Si substituting for Co at the coincidence interface of Si-terminated CoSi2(111) with bcc Ta(110) (one antisite atom per 1.22 nm², matched at 5:8 surface cells, rotated by 24.7°, Ta strained by 0.5% and -1.5%) was studied in r2SCAN (remark: not checked against measurements; an idealized interface, with no sites tried inside the Ta; the conductor would break within itself first), where its free-surface segregation energy of an antisite atom from a substitutional site in bulk CoSi₂ to the CoSi₂ fracture surface (negative if bound) equals -1.50 eV.
S substituting for Co at the coincidence interface of Si-terminated CoSi2(111) with Ru(0001) (0.86 nm² of interface per solute atom, supercell with 7:13 surface cells, rotation angle 5.2°, in-plane strains in Ru of 2% and 2%) was studied in r2SCAN (remark: not checked against measurements; an idealized interface, with no sites tried inside the Ru; the conductor would break within itself first), where its energy to move a solute from a substitutional site in bulk CoSi₂ to the CoSi₂ fracture surface (negative if bound) equals -2.32 eV.